First-principles data

ZrCo2 (space group No. 227), Mo(Co), doped with 6.25% molybdenum by LDA → density of states within about 0.4 eV of the Fermi energy 1.225 states/eV per atom